Compound & Space group & Theory & Volume [Å3/atom] \\
\hline
Ag5Mg & Amm2, No. 38 & DFT (r2SCAN) & 17.5 \\